Computed values

S at the N position (S_N) in MgGeN2 (No. 122) (site fraction 1/20) was studied in revTPSS (remark: doubtful: it includes the strain energy of another functional's geometry), where its ΔE_sub equals 1.92 eV.